First-principles data

rhombohedral Ta₂InC (tantalum indium carbide) [R3m], same cell size and shape as Hf₂InC by HSE06 => density of states N(E) averaged over approximately E_F ± 0.2 eV 0.337 states/eV per atom, mean Fermi speed 5.754 10⁵ m/s
tetragonal LaCoAl₅ intermetallic [P4/mmm] by PBEsol => density of states N(E) averaged over approximately E_F ± 0.2 eV 0.281 states/eV per atom, isotropic shear modulus μ (Hill approximation) 66.15 GPa, Hill-averaged Young's modulus 159.5 GPa, C11 183.6 GPa, C12 46.01 GPa, C13 39.86 GPa
orthorhombic TaMoIrPt intermetallic [Pmmm] by optB88-vdW => density of states N(E) averaged over approximately E_F ± 0.2 eV 0.537 states/eV per atom, mean Fermi speed 6.074 10⁵ m/s
tetragonal HfZrZnIn intermetallic [I4/mmm], at 15 GPa by r2SCAN => density of states N(E) averaged over approximately E_F ± 0.2 eV 0.705 states/eV per atom
hexagonal Y₃RhIn₂Al₃ intermetallic [P6̄2m] by PBEsol (remark: doubtful) => density of states N(E) averaged over approximately E_F ± 0.2 eV 0.417 states/eV per atom
Au5SiP [P4/mmm] by r2SCAN+rVV10 => density of states N(E) averaged over approximately E_F ± 0.2 eV 0.296 states/eV per atom
tetragonal Hf₃TiPd₂ intermetallic [P4mm], biaxial ε_∥ = -2.4%, (001) plane by HSE06 => density of states N(E) averaged over approximately E_F ± 0.2 eV 0.535 states/eV per atom, average in-plane normal stress (+ tensile, − compressive) -3.519 GPa
tetragonal MoRh₂Al intermetallic [P4/mmm] by r2SCAN => density of states N(E) averaged over approximately E_F ± 0.2 eV 0.341 states/eV per atom, mean Fermi speed 5.712 10⁵ m/s, isotropic shear modulus μ (Hill approximation) 143.2 GPa, Hill-averaged Young's modulus 361.2 GPa, C11 477.2 GPa, C12 101.7 GPa
rhombohedral RuCo₂Ni₂ intermetallic [R3̄m], biaxial ε_∥ = +1.6%, (0001) plane by HISS => density of states N(E) averaged over approximately E_F ± 0.2 eV 0.410 states/eV per atom, spin polarization near the Fermi level -40.05 %, maximum site-projected spin moment 1.870 μ_B
V2AsC [P63/mmc] by HSE06 => density of states N(E) averaged over approximately E_F ± 0.2 eV 0.367 states/eV per atom
tetragonal AgLaSn intermetallic [P4/nmm] by PBEsol => density of states N(E) averaged over approximately E_F ± 0.2 eV 0.389 states/eV per atom, directionally averaged bare plasma frequency 2.314 eV, ω_p (basal plane) 2.622 eV, Drude plasma energy ħω_p along the c axis 1.519 eV, (ρλ)_avg over directions 37.80 10⁻¹⁶ Ω m², bulk resistivity × MFP, basal plane 32.10 10⁻¹⁶ Ω m²
monoclinic Mg₂NiN₂ (magnesium nickel nitride) [C2/m], biaxial ε_∥ = -1.5%, (001) plane by MS-B86bl => density of states N(E) averaged over approximately E_F ± 0.2 eV 0.150 states/eV per atom